First-principles data

orthorhombic KNaMo3O10 [Pnma, orthorhombic] | a learned potential, on slabs that it relaxed and DFT didn't | average surface energy of the equilibrium crystal shape from slabs relaxed with a machine-learned potential rather than DFT 0.33 J m-2 | relative area of the predominant {hkl} family on the equilibrium crystal shape (ECS), from MLIP-optimized slabs without DFT reoptimization 53 % | equilibrium morphology flatness from MLFF-optimised slabs without DFT re-optimisation 1.08 | elongation of the Wulff construction from slabs optimized with a machine learning interatomic potential but not with DFT 1.98 | equilibrium morphology sphericity (slabs optimised by ML potential, not by DFT) 0.86
trigonal RbAl3SnAs4 [P3m1, trigonal] | a learned potential, on slabs that it relaxed and DFT didn't | average surface energy of the equilibrium crystal shape from slabs relaxed with a machine-learned potential rather than DFT 0.77 J m-2 | relative area of the predominant {hkl} family on the equilibrium crystal shape (ECS), from MLIP-optimized slabs without DFT reoptimization 37 % | equilibrium morphology flatness from MLFF-optimised slabs without DFT re-optimisation 1.26 | elongation of the Wulff construction from slabs optimized with a machine learning interatomic potential but not with DFT 1 | equilibrium morphology sphericity (slabs optimised by ML potential, not by DFT) 0.92